Calculated properties

## triclinic C$_{36}$H$_{26}$Cl$_{2}$N$_{2}$O$_{8}$ in No. 2
r2SCAN+rVV10 results
electron effective mass along a direction 11° from [100]: 6.1 m0
electron m* at 12° relative to the c axis: 13 m0

## cubic Cs$_{4}$KHg$_{3}$F$_{12}$ in No. 229
r2SCAN meta-GGA results
formation energy from the elements: -2.30 eV per atom